{"compound": "Mg6CdO7", "space_group": "R-3m", "system": "Cl_O (site 1 of 4), x_Cl = 4.76%", "method": "HSE06 hybrid DFT", "remark": "doubtful: the moment doesn't fit the electron count, so bands are partly filled on this k-mesh", "computed maximum gap around the Fermi energy [eV]": 2.971, "computed HOMO-LUMO gap [eV]": 0.000, "net μ_spin per cell [Bohr magnetons]": 0.556, "largest on-site spin moment [Bohr magnetons]": 0.047}
{"compound": "LiBeIrCu", "space_group": "F-43m", "system": "neutral Li-on-Be antisite, 32-atom cell", "method": "r2SCAN meta-GGA", "average displacement of first-nearest-neighbor atoms away from the defect site [Å]": 0.053, "displacement d_max of the most displaced host atom [Å]": 0.073}
{"compound": "zinc-blende CdSe", "space_group": "F-43m", "system": "(110) surface, 6.4 Å film", "method": "bond-order (force field)", "surface energy γ [J/m²]": 0.75}
{"compound": "(001) alpha-PbO2-type titanium(IV) oxide surface", "system": "9.8 Å slab", "method": "DFT (PBEsol)", "electron affinity (EA) [eV]": 4.44, "experimental value": "TiO2 (rutile, P42/mnm): electron affinity 3.9 eV (approximate)"}
{"compound": "(010) TiTa2NbO8 surface", "space_group": "Imm2", "system": "3.4 Å slab", "method": "DFT (PBEsol)", "average nearest-neighbor distance ⟨d_NN⟩ [Å]": 1.949, "slab thickness d between the centres of the outermost atoms [Å]": 2.549, "smallest interatomic separation [Å]": 1.946}
{"compound": "Pb3Sn2S4Se", "space_group": "Cm", "system": "V_Pb⁰ (site 3 of 3), 30-atom cell, chemical potentials of the pure elements", "method": "DFT (PBE)", "defect formation enthalpy ΔH_f [eV]": 1.54}
{"compound": "CoAl3", "space_group": "P4/mmm", "method": "DFT (PBE)", "lattice parameter along the a axis [Å]": 2.756, "cell length c [Å]": 7.499, "mass density [g cm⁻³]": 4.077, "average nearest-neighbor distance ⟨d_NN⟩ [Å]": 2.550, "smallest interatomic separation [Å]": 2.481}
{"compound": "PtAu", "space_group": "R-3m", "system": "neutral Au-on-Pt antisite, 32-atom cell", "method": "DFT (PBEsol)", "D(E) averaged from about 0.4 eV below to about 0.4 eV above E_F [states/eV per atom]": 0.595}